DFT results

Crystal, Symmetry, Case, Theory, Remark, Result
UFe4P12, Im-3, "(310) surface, ending in P over 2 P, 2 Fe (out of UFe2), 2 P, P and P, from the bulk band edges", DFT-r2SCAN, -, ionization energy 5.15 eV
diamond cubic Si, -, Sn–vacancy pair (SnSi–VSi), DFT-r2SCAN, the host may rearrange around v_Si(-2), "complex binding energy (Sn(Si)⁰ + Vac(Si)²⁻ ⇌ (Sn(Si)-Vac(Si))²⁻, positive means attraction) 1.32 eV"
Sr2BaO3, P-3m1, "(10-12) surface plane, Sr2BaO3 termination above Sr2BaO3, from the bulk band edges", DFT-r2SCAN, -, electron affinity (EA) 0.64 eV
Bi3Ni, Pnma, "neutral Bi vacancy defect (VBi), site 4c at 0.38 0.25 0.08, Bi-rich", r2SCAN+rVV10, -, defect formation energy without geometry optimisation 0.63 eV; change in total magnetization 0.0 Bohr magnetons
NpI3, Cmcm, "(041) surface plane, I termination above I, I, Np and I, from the bulk band edges", DFT-HSE06, -, ionization energy 6.41 eV
ZrHfO4, I41md, "(211) surface plane, O termination above Zr, O, O and Zr, from the bulk band edges", DFT-HSE06, -, ionization energy 7.54 eV
orthorhombic perovskite CaKF3, -, Nd-on-Ca substitution (NdCa), r2SCAN with HSE06 band edges, -, "zero-phonon line for hole capture in charge state 0 8.05 eV; Franck–Condon shift for hole capture at charge 0 2.00 eV; avg. phonon energy (h⁺ capture at q = 0) 30 meV; HR factor S, lower limit (h⁺ capture, charge state 0) 67.2; classical hole capture barrier from the configuration coordinate diagram (initial charge 0) 4.58 eV; PL band maximum ħω_max for radiative capture of a VBM hole in charge state 0 6.05 eV"
zinc-blende GaP, F-43m, Cd on Ga's site next to Zn on Ga's site, DFT-r2SCAN, -, "complex binding energy (Cd(Ga)⁻ + Zn(Ga)⁻ ⇌ (Cd(Ga)-Zn(Ga))²⁻, positive means attraction) -0.35 eV"
Pb0.867Cd0.133S, Fm-3m, random substitutional alloy, r2SCAN+rVV10, -, cell volume per atom 25.4 Å³/atom
BaSb2O6, P-31m, "C-on-O substitution (CO), in the growth that favours it most", r2SCAN with HSE06 band edges, further charges may be stable, energy of formation for net charge -2 with the electron chemical potential at the VBM 14.04 eV
NiMgBaF6, P-31c, "(10-12) surface plane, 4 F termination above MgNi, from the bulk band edges", DFT-HSE06, -, ionization energy 8.10 eV
BaRhGe3, I4mm, "(100) surface, ending in BaRhGe3 over BaRhGe3", DFT-r2SCAN, -, surface formation energy 0.82 J m-2
Ba3SnTeS4, Cmcm, Sb on Sn's site, DFT-HSE06, further charges may be stable, (+/−) CTL above the VBM 1.65 eV; (+/−) CTL below the CBM 1.11 eV
WZn3N4, Pmn21, "interstitial Zn (Zn(i)), in equilibrium with the phases into which the crystal would decompose", r2SCAN with HSE06 band edges, further charges may be stable, energy of formation for net charge +2 with the electron chemical potential at the VBM -0.76 eV; energy of formation for net charge +1 with the electron chemical potential at the VBM 1.91 eV; energy of formation for net charge 0 with the electron chemical potential at the VBM 4.62 eV
SnHgCu2Se3S, Cm, "La-on-Hg substitution (LaHg), in the growth that favours it most", r2SCAN with HSE06 band edges, -, energy of formation for net charge +1 with the electron chemical potential at the VBM 1.08 eV; energy of formation for net charge 0 with the electron chemical potential at the VBM 1.48 eV
B2 YAu, Pm-3m, "(110) surface, ending in YAu over YAu", DFT-r2SCAN, -, "shift of the outer Y atoms toward the vacuum, relative to the slab midplane 0.05 Å; shift of the outer Au atoms toward the vacuum, relative to the slab midplane -0.22 Å"